Simulation summary

According to DFT-HSE06, a statistically disordered mixed crystal of Mn0.25Zn0.75V2O4 (I4_1/a) has a theoretical band gap Eg of 2.67 eV.

According to DFT-r2SCAN, Ca3Gd4O9 (calcium gadolinium oxide) (R3) has a theoretical band gap Eg of 3.89 eV.

According to DFT-r2SCAN, Al2W3O12 (aluminum tungsten oxide) (Pbcn) has a theoretical band gap Eg of 5.02 eV.

At the DFT-r2SCAN level, MnRuO4 (manganese ruthenium oxide) (I4_1md) shows a theoretical band gap Eg of 0.00 eV.

At the DFT-HSE06 level, a statistically disordered mixed crystal of ZrS1.5Te1.5 (P2_1/m) shows a theoretical band gap Eg of 0.61 eV.

According to DFT-HSE06, a statistically disordered mixed crystal of Sr0.5Ca3.5IrO6 (R-3c) has a theoretical band gap Eg of 1.33 eV.

At the DFT-HSE06 level, a random alloy of Bi0.75Sc0.25FeO3 (R3c) shows a theoretical band gap Eg of 3.22 eV.

According to DFT-HSE06, a statistically disordered mixed crystal of InAs0.511P0.489 (F-43m) has a theoretical band gap Eg of 0.89 eV.

According to DFT-HSE06, a statistically disordered mixed crystal of Mg0.111Pb0.889Se (Fm-3m) has a theoretical band gap Eg of 1.08 eV.

According to DFT-HSE06, a statistically disordered mixed crystal of BiAl0.5Fe0.5O3 (R3c) has a theoretical band gap Eg of 3.45 eV.

According to r²SCAN+rVV10, the Ni-Au-Bi compound NiAu2Bi4 (R-3m) has a theoretical band gap Eg of 0.00 eV.

According to DFT-r2SCAN, Hf3P2 (hafnium phosphide) (Pnma) has a theoretical band gap Eg of 0.00 eV.

At the DFT-HSE06 level, a statistically disordered mixed crystal of LaRh0.25Sc0.75O3 (Pnma) shows a theoretical band gap Eg of 3.43 eV.

According to DFT-HSE06, a statistically disordered mixed crystal of GaP0.756Sb0.244 (F-43m) has a theoretical band gap Eg of 1.81 eV.

At the r²SCAN+rVV10 level, the Ba-Ni-Ir compound Ba2Ni2Ir (R-3m) shows a theoretical band gap Eg of 0.00 eV.

According to DFT-HSE06, a statistically disordered mixed crystal of Sn0.125Cd0.875Se (P6_3mc) (remark: The cell didn't keep the structure that is given, since its atoms moved up to 0.9 Å from their sites, so its values are those of a distorted form) has a theoretical band gap Eg of 1.32 eV.